Calculated properties

SiO2 (nitrided) on SiC (4H polytype, polar planes), O atom (bonded to 2 Si at 1.61 to 1.63 Å with an angle of 171°; 2.7 Å from the defect's centre; 1.4 Å into the amorphous SiO2 from the interface at the C face (000-1) of 4H-SiC) at a C dangling bond (backed by three Si) with added F (charge 0; 0.2 Å into the 4H-SiC from the interface at the C face (000-1) of 4H-SiC) in a stack by r2SCAN ΔSCF on HSE06 geometries (remark: atoms' shifts narrowly missed their lab check; one small model of the interface) -> core-level O 1s binding-energy shift (relative to the mean line inside the amorphous SiO2 without the defect) -0.56 eV